{"formula": "P in place of one Si atom in the top plane of the Si-terminated hexagonal MoSi2(10-11) surface", "xc": "rev-vdW-DF2", "height of P above the clean surface's top atoms [Å]": -0.08, "displacement of P from the lattice site [Å]": 0.12, "distance from P to the nearest Si [Å]": 2.32, "distance from P to the nearest Mo [Å]": 2.52, "Bader charge of P [e]": -0.71, "largest displacement of a host atom [Å]": 0.09}
{"formula": "substitutional P on the Si site 2.8 Å below the Si/Ti-terminated C54-TiSi2(131) surface", "case": "axes a < b < c", "xc": "rev-vdW-DF2", "height of P above the clean surface's top atoms [Å]": -2.79, "displacement of P from the lattice site [Å]": 0.04, "distance from P to the nearest Si [Å]": 2.50, "distance from P to the nearest Ti [Å]": 2.50, "Bader charge of P [e]": -1.08, "largest displacement of a host atom [Å]": 0.08}